Computed values

Ti3WRu3Co (space group P4mm); MACE-MPA-0 (machine-learned potential); formation energy per atom: -0.45 eV per atom
MoOBr4 (space group I4); hybrid DFT (HSE06) (remark: doubtful: it includes the strain energy of another functional's geometry); formation energy per atom: -0.85 eV per atom